Calculated properties

Hf2NiCu in Amm2
functional: revTPSS
remark: doubtful: it includes the strain energy of another functional's geometry
formation energy: -0.28 eV/atom